Calculated properties

C10H4Br4N2 in Cc, P = 4 GPa; r²SCAN+D3(BJ) (remark: without LO-TO splitting); ω_max(Γ): 3252 cm^-1